Calculated properties

Calculations on Ba2SnTiO6 in Fm-3m (+2% biaxial (001) strain at constant perpendicular cell length) with GLLB-SC yield a calculated band gap Eg of 4.33 eV.